{"formula": "bare Cu(111) surface", "case": "reaction [C5H9O2]* + Hf(NMe2)4 → NMe2* + [C5H9O2]Hf(NMe2)3* (Hf(NMe2)4 = tetrakis(dimethylamido)hafnium) at a full inhibitor layer of pivalic acid (bound by tBuCOOH → C5H9O2* + ½ H2; 3.4 per nm²), less one molecule per cell,, 1.48 nm² supercell, gas pressure 10 Pa", "xc": "transition-state theory on rev-vdW-DF2//r²SCAN+rVV10", "remark": "not checked against measurements; a product has no bond to the surface, and might desorb; an unconfirmed saddle; the product can fall back, so it assumes a further step that takes 1 s; with estimated vibrations", "lg(r_net / s⁻¹) per site, competing pathways excluded, T = 150 °C": -11.8, "lg(r_net / s⁻¹) per site, competing pathways excluded, T = 250 °C": -10.6, "lg(r_net / s⁻¹) per site, competing pathways excluded, T = 350 °C": -9.8}
{"formula": "bare W(110) surface", "case": "reaction HfCl4 → HfCl3* + Cl* at a full inhibitor layer of 2,2,6,6-tetramethyl-3,5-heptanedione (enol) (bound by Hthd → C11H19O2* + ½ H2; 1.3 per nm²), less one molecule per cell,, 1.48 nm² supercell, gas pressure 10 Pa", "xc": "transition-state theory on optB88-vdW//r²SCAN+rVV10", "remark": "not checked against measurements; the product can fall back, so it assumes a further step that takes 1 s; with estimated vibrations", "lg(r_net / s⁻¹) per site, competing pathways excluded, T = 150 °C": -2.0, "lg(r_net / s⁻¹) per site, competing pathways excluded, T = 250 °C": -1.5, "lg(r_net / s⁻¹) per site, competing pathways excluded, T = 350 °C": -1.2}
{"formula": "bare Ru(0001) surface", "case": "reaction Ru(chd)(CO)3 → Ru(chd)(CO)2* + CO* (Ru(chd)(CO)3 = tricarbonyl(1,3-cyclohexadiene)ruthenium) at a full inhibitor layer of aniline (bound by aniline → C6H6N* + ½ H2; 1.9 per nm²), 1.57 nm² supercell, gas pressure 10 Pa", "xc": "transition-state theory on rev-vdW-DF2//r²SCAN+rVV10", "remark": "not checked against measurements; from a constrained structure, not a true saddle; with estimated vibrations", "lg(r_net / s⁻¹) per site, competing pathways excluded, T = 150 °C": 4.2, "lg(r_net / s⁻¹) per site, competing pathways excluded, T = 250 °C": 4.2, "lg(r_net / s⁻¹) per site, competing pathways excluded, T = 350 °C": 4.1}
{"formula": "a-Al2O3 with an OH site density of 7.2 sites/nm²", "case": "reaction OH* + AcOH → OAc* + H2O (AcOH = acetic acid), 1.11 nm² supercell, gas pressure 10 Pa", "xc": "transition-state theory on HSE06-D3(BJ)//r²SCAN+rVV10", "remark": "r2SCAN+rVV10 missed its lab check on sticking probabilities; includes a surface proton's move; one patch of a glass that a learned potential made; other bonds change too; the slab has a lower form; with estimated vibrations", "lg(r_net / s⁻¹) per site, competing pathways excluded, T = 150 °C": 4.5, "lg(r_net / s⁻¹) per site, competing pathways excluded, T = 250 °C": 4.5, "lg(r_net / s⁻¹) per site, competing pathways excluded, T = 350 °C": 4.4, "lg(r_net / s⁻¹) per site, competing pathways excluded, T = 450 °C": 4.3}
{"formula": "bare Mo(110) surface", "case": "reaction [C5H13O2Si]* + Ru(EtCp)2 → EtCp* + [C5H13O2Si]Ru(EtCp)* (Ru(EtCp)2 = bis(ethylcyclopentadienyl)ruthenium) at a full inhibitor layer of trimethoxy(propyl)silane (bound by Si(nPr)(OMe)3 → SiC5H13O2* + CH2O* + ½ H2; 2.0 per nm²), 1.54 nm² supercell, gas pressure 10 Pa", "xc": "transition-state theory on optB88-vdW//r²SCAN+rVV10", "remark": "not checked against measurements; from a constrained structure, not a true saddle; the final products' energy is unknown; with estimated vibrations", "lg(r_net / s⁻¹) per site, competing pathways excluded, T = 150 °C": -37.8, "lg(r_net / s⁻¹) per site, competing pathways excluded, T = 250 °C": -30.9, "lg(r_net / s⁻¹) per site, competing pathways excluded, T = 350 °C": -26.2}
{"formula": "methylated amorphous SiO2 with 2.8 × 10¹⁴ Si-CH3/cm² and 1.4 × 10¹⁴ OH/cm² (SiOCH model)", "case": "reaction O-H* + Ru(EtCp)2 → O-Ru(EtCp)* + EtCpH (Ru(EtCp)2 = bis(ethylcyclopentadienyl)ruthenium) at a full inhibitor layer of butyl(dimethylamino)dimethylsilane (bound by SiMe2(nBu)(NMe2) + H* → SiC6H15* + C2H7N; 0.7 per nm²), 1.45 nm² supercell, gas pressure 10 Pa", "xc": "transition-state theory on ωB97M-V//r²SCAN+rVV10", "remark": "not checked against measurements; one patch of a glass that a learned potential made; the slab may have a lower form; with estimated vibrations", "lg(r_net / s⁻¹) per site, competing pathways excluded, T = 150 °C": -28.7, "lg(r_net / s⁻¹) per site, competing pathways excluded, T = 250 °C": -22.5, "lg(r_net / s⁻¹) per site, competing pathways excluded, T = 350 °C": -18.7}
{"formula": "amorphous Si3N4 with 4.3 NH2 and 4.3 NH per nm²", "case": "reaction [CH2O3S]H* + RuO4 → [CH2O3S]ORuO2(OH)* at a full inhibitor layer of methanesulfonic acid (bound by MeSO3H + NH2* → CH3SO3* + NH3; 3.4 per nm²), less one molecule per cell,, 1.16 nm² cell, gas at 10 Pa", "xc": "transition-state theory on r²SCAN+rVV10", "remark": "not checked against measurements; an unconfirmed saddle; its edge-sharing tetrahedra may be unusually reactive; one patch of a glass that a learned potential made; the slab has a lower form; with estimated vibrations", "lg(r_net / s⁻¹) per site, competing pathways excluded, T = 150 °C": -7.4, "lg(r_net / s⁻¹) per site, competing pathways excluded, T = 250 °C": -6.0, "lg(r_net / s⁻¹) per site, competing pathways excluded, T = 350 °C": -5.4}
{"formula": "bare (100) face of TiN", "case": "reaction HfCp2Cl2 → C10H9Cl2Hf* + H* (by C-H scission, with the H going to the surface's N; HfCp2Cl2 = dichlorobis(cyclopentadienyl)hafnium), 1.16 nm² supercell, gas pressure 10 Pa", "xc": "transition-state theory on r²SCAN+rVV10", "remark": "this method missed its lab check on sticking probabilities; the product can fall back, so it assumes a further step that takes 1 s; with estimated vibrations", "lg(r_net / s⁻¹) per site, competing pathways excluded, T = 150 °C": -6.3, "lg(r_net / s⁻¹) per site, competing pathways excluded, T = 250 °C": -6.4, "lg(r_net / s⁻¹) per site, competing pathways excluded, T = 350 °C": -7.5, "lg(r_net / s⁻¹) per site, competing pathways excluded, T = 450 °C": -8.3}
{"formula": "AlN(0001), with NH2 on three in four of the top Al atoms and NH3 on the rest", "case": "reaction N-H* + HfCpCl3 → N-Hf(C5H5)Cl2* + HCl (HfCpCl3 = trichloro(cyclopentadienyl)hafnium), 1.00 nm² cell, gas at 10 Pa", "xc": "transition-state theory on ωB97M-V//r²SCAN+rVV10", "remark": "r2SCAN+rVV10 missed its lab check on sticking probabilities; the adsorbed by-product has given its proton to another atom; the polar slab has an unscreened field", "lg(r_net / s⁻¹) per site, competing pathways excluded, T = 150 °C": -8.0, "lg(r_net / s⁻¹) per site, competing pathways excluded, T = 250 °C": -7.0, "lg(r_net / s⁻¹) per site, competing pathways excluded, T = 350 °C": -6.4, "lg(r_net / s⁻¹) per site, competing pathways excluded, T = 450 °C": -5.9}
{"formula": "a-HfO2 with an OH site density of 6.7 sites/nm²", "case": "reaction O-H* + Ru(tmm)(CO)3 → O-Ru(CO)3(tmm·H)* (Ru(tmm)(CO)3 = tricarbonyl(trimethylenemethane)ruthenium) at a full inhibitor layer of aniline (bound by aniline + OH* → C6H6N* + H2O; 4.2 per nm²), 1.19 nm² supercell, gas pressure 10 Pa", "xc": "transition-state theory on HSE06-D3(BJ)//r²SCAN+rVV10", "remark": "not checked against measurements; from a constrained structure, not a true saddle; one patch of a glass that a learned potential made; the final products' energy is unknown; with estimated vibrations", "lg(r_net / s⁻¹) per site, competing pathways excluded, T = 150 °C": -55.4, "lg(r_net / s⁻¹) per site, competing pathways excluded, T = 250 °C": -45.2, "lg(r_net / s⁻¹) per site, competing pathways excluded, T = 350 °C": -38.2}
{"formula": "monoclinic ZrO2(-111), hydroxylated (4.5 bridging OH per nm²)", "case": "reaction [C2H3O2]* + Ru(tmm)(CO)3 → [C2H3O2]Ru(tmm)(CO)2* + CO (Ru(tmm)(CO)3 = tricarbonyl(trimethylenemethane)ruthenium) at a full inhibitor layer of acetic acid (bound by AcOH + OH* → C2H3O2* + H2O; 4.5 per nm²), less one molecule per cell,, 1.33 nm² supercell, gas pressure 10 Pa", "xc": "transition-state theory on rev-vdW-DF2//r²SCAN+rVV10", "remark": "not checked against measurements; an unconfirmed saddle; with estimated vibrations", "lg(r_net / s⁻¹) per site, competing pathways excluded, T = 150 °C": -16.7, "lg(r_net / s⁻¹) per site, competing pathways excluded, T = 250 °C": -13.6, "lg(r_net / s⁻¹) per site, competing pathways excluded, T = 350 °C": -11.5}
{"formula": "a-TiO2 with an OH site density of 4.1 sites/nm²", "case": "reaction O-H* + Ru(tmm)(CO)3 → O-Ru(CO)3(tmm·H)* (Ru(tmm)(CO)3 = tricarbonyl(trimethylenemethane)ruthenium) at a full inhibitor layer of 3-hexyne (bound by hexyne + H* → C6H11*; 2.7 per nm²), less one molecule per cell,, 1.46 nm² supercell, gas pressure 10 Pa", "xc": "transition-state theory on optB88-vdW//r²SCAN+rVV10", "remark": "not checked against measurements; one patch of a glass that a learned potential made; the product can fall back, so it assumes a further step that takes 1 s; with estimated vibrations", "lg(r_net / s⁻¹) per site, competing pathways excluded, T = 150 °C": -4.4, "lg(r_net / s⁻¹) per site, competing pathways excluded, T = 250 °C": -5.8, "lg(r_net / s⁻¹) per site, competing pathways excluded, T = 350 °C": -7.1}